Calculated properties

tetragonal YReCoSi$_{2}$ (space group P4/nmm) | r²SCAN | magnetic moment 0.00 μB per atom
Hg2ScIn3Sn2S12 (space group Imm2), (112) surface | r²SCAN+rVV10 | surface energy 0.46 J/m2